DFT results

2H-copper(I) aluminate (space group P6_3/mmc), Te_Cu, 1 in 8
functional: DFT-HSE06
remark: doubtful: it includes the strain energy of another functional's geometry
substitution energy: 1.16 eV